DFT results

formula & symmetry & case & functional & remark & highest-frequency Γ mode without LO–TO splitting [1/cm] & lab value \\
\hline
Ge$_4$Si$_7$C & P3m1 & - & PET-MAD-S 1.6 (machine-learned potential) & without LO-TO splitting & 671 & - \\
Na2ZnSnSSe3 & Cm & - & DFT-PBEsol & without LO-TO splitting & 299 & - \\
Hf$_4$GaGeB$_2$ & P-6m2 & - & PET-MAD-S 1.6 (machine-learned potential) & without LO-TO splitting & 574 & - \\
rock-salt TlCl & Fm-3m & -1% equibiaxial strain in (110) & DFT-PBEsol & without LO-TO splitting & 86 & unstrained TlCl (Pm-3m): zone-centre TO phonon 64 cm⁻¹ (far-infrared spectroscopy) \\
Mn4Ni5 & I4/mmm & - & PET-OMat-S (machine-learned potential) & not the ground state; without LO-TO splitting & 254 & - \\
Co$_4$NiCu & P3m1 & - & PET-OMat-S (machine-learned potential) & without LO-TO splitting & 279 & - \\
BaNiCu$_2$ & R-3m & - & hybrid DFT (HSE06) & without LO-TO splitting & 212 & - \\
CoNi2Hg & P4/mmm & - & PET-OMat-S (machine-learned potential) & without LO-TO splitting & 243 & - \\
Ge$_2$CuS$_3$ & P-3m1 & - & PET-OMAD-S (machine-learned potential) & without LO-TO splitting & 285 & - \\
SrMgF4 & I41/a & - & SevenNet-l3i5 (machine-learned potential) & without LO-TO splitting & 491 & - \\
TaNbRh$_6$ & P4/mmm & - & PET-OMAD-S (machine-learned potential) & without LO-TO splitting & 226 & - \\
Y2W & I4/mmm & at 2 GPa & HSE03 & without LO-TO splitting & 184 & - \\
NaLiTlPO$_4$ & I-4 & - & MACE-MPA-0 (machine-learned potential) & without LO-TO splitting & 917 & - \\
CdHgZn$_2$Te$_4$ & Pm & - & DFT-PBEsol & without LO-TO splitting & 180 & - \\
C30H36Br2N2S4 & P-1 & - & rVV10 & without LO-TO splitting & 3120 & - \\
trigonal CoH$_6$K$_2$Ni & P$\bar{3}$m1 & - & MACE-MPA-0 (machine-learned potential) & without LO-TO splitting & 1469 & - \\
TiZnPb$_2$ & P4/mmm & - & hybrid DFT (HSE06) & without LO-TO splitting & 168 & - \\
C16H6Cl2N4 & P21/c & at 4 GPa & r2SCAN+D3(BJ) & without LO-TO splitting & 3233 & - \\
NbTa2SiC4 & P3m1 & - & PET-MAD-S 1.6 (machine-learned potential) & without LO-TO splitting & 789 & - \\
Mg$_3$PdGa$_2$Al$_3$ & P-62m & - & DFT-PBEsol & without LO-TO splitting & 301 & - \\
InGeSb & P6$_3$mc & - & MACE-MPA-0 (machine-learned potential) & without LO-TO splitting & 152 & - \\
HfTa$_3$O$_6$ & R-3 & - & PET-OMat-S (machine-learned potential) & without LO-TO splitting & 773 & - \\
Co$_2$NiPtAl$_4$ & Pmm2 & - & DFT (r2SCAN) & doubtful; without LO-TO splitting & 376 & - \\
MgHg$_2$ZnSe$_4$ & R3m & - & DFT-PBEsol & without LO-TO splitting & 290 & - \\